{"formula": "Mg2Rh2O5", "sg": "Pbam", "xc": "r2SCAN", "heat of formation [eV atom⁻¹]": -1.8}
{"formula": "AgInZrTe4", "sg": "Pnma", "xc": "r²SCAN+rVV10", "heat of formation [eV atom⁻¹]": -0.6}
{"formula": "WSi2O7", "sg": "C2", "xc": "r²SCAN+rVV10", "heat of formation [eV atom⁻¹]": -2.8}
{"formula": "Ca2LaYMg2Ta2O12", "sg": "P1", "xc": "r2SCAN", "heat of formation [eV atom⁻¹]": -3.4}
{"formula": "Ti2CrSn4", "sg": "P2_1/m", "case": "spin-paired calculation", "xc": "r2SCAN", "heat of formation [eV atom⁻¹]": 0.0}
{"formula": "Ru2Ag3As5", "sg": "Cmc2_1", "xc": "r²SCAN+rVV10", "heat of formation [eV atom⁻¹]": -0.2}
{"formula": "NiV2O5", "sg": "Cmcm", "xc": "r²SCAN+U", "heat of formation [eV atom⁻¹]": -2.1}
{"formula": "KMn2Cu2AsSe2", "sg": "P4mm", "xc": "r2SCAN", "heat of formation [eV atom⁻¹]": -0.6}
{"formula": "BaLu2Se4", "sg": "Pnma", "xc": "r2SCAN", "heat of formation [eV atom⁻¹]": -2.2}
{"formula": "Eu3Dy2Si3", "sg": "I422", "xc": "r2SCAN", "heat of formation [eV atom⁻¹]": -0.7}
{"formula": "BiScSnO5", "sg": "Cc", "xc": "r²SCAN+rVV10", "heat of formation [eV atom⁻¹]": -2.3}
{"formula": "Mn4SnTe2", "sg": "I4/mmm", "xc": "r²SCAN+rVV10", "heat of formation [eV atom⁻¹]": -0.3}
{"formula": "Sr4SnO5", "sg": "P2_1/c", "xc": "r2SCAN", "heat of formation [eV atom⁻¹]": -2.6}
{"formula": "MgTi2VN4", "sg": "P2/c", "xc": "r2SCAN", "heat of formation [eV atom⁻¹]": -1.6}
{"formula": "Cs2KNiF6", "sg": "I4/mmm", "xc": "r²SCAN+U", "heat of formation [eV atom⁻¹]": -2.7}
{"formula": "Mn5Pt2S12", "sg": "I41/amd", "xc": "r2SCAN", "heat of formation [eV atom⁻¹]": -0.7}
{"formula": "Cs4NaPbNS3", "sg": "P1", "xc": "HSE06", "heat of formation [eV atom⁻¹]": -0.9}
{"formula": "BaCr2RuO6", "sg": "P-1", "xc": "r²SCAN+U", "heat of formation [eV atom⁻¹]": -2.2}
{"formula": "Cu3VO5", "sg": "P2/m", "xc": "r²SCAN+U", "heat of formation [eV atom⁻¹]": -1.3}
{"formula": "Sc2GeS5", "sg": "C2/m", "xc": "r²SCAN+rVV10", "heat of formation [eV atom⁻¹]": -1.5}
{"formula": "copper(I) orthovanadate", "sg": "I-42m", "xc": "r2SCAN", "heat of formation [eV atom⁻¹]": -1.3}
{"formula": "Li5Mn2CrTi2O10", "sg": "C2/m", "xc": "r²SCAN+U", "heat of formation [eV atom⁻¹]": -2.5}
{"formula": "LiMnSe2", "sg": "I41/amd", "xc": "r2SCAN", "heat of formation [eV atom⁻¹]": -1.0}
{"formula": "Mn7OsIr2Ga2", "sg": "I-4m2", "xc": "r2SCAN", "heat of formation [eV atom⁻¹]": -0.4}
{"formula": "SrCuS2O6", "sg": "P-1", "xc": "r2SCAN", "heat of formation [eV atom⁻¹]": -1.8}
{"formula": "NiCu6Sn", "sg": "C2/m", "xc": "r2SCAN", "heat of formation [eV atom⁻¹]": 0.0}
{"formula": "Ba3RuO5", "sg": "P4/mmm", "case": "spin-paired calculation", "xc": "r2SCAN", "heat of formation [eV atom⁻¹]": -2.4}
{"formula": "LiNbFe2P2", "sg": "Pmma", "xc": "PBEsol", "heat of formation [eV atom⁻¹]": -0.8}
{"formula": "NdY2ZrCr6Mn2Al6C6", "sg": "Cm", "xc": "r2SCAN", "heat of formation [eV atom⁻¹]": -0.3}
{"formula": "VCr3Ni3", "sg": "P2_1/m", "xc": "r2SCAN", "heat of formation [eV atom⁻¹]": -0.1}
{"formula": "disilver selenide", "sg": "P4/nmm", "experiment": "Ag2Se (P212121): formation enthalpy = -9 kcal/mol, or -0.13 eV/atom (298 K)", "xc": "HSE06", "heat of formation [eV atom⁻¹]": -0.2}
{"formula": "TlCrTe2", "sg": "Fd-3m", "xc": "r²SCAN+rVV10", "heat of formation [eV atom⁻¹]": -0.4}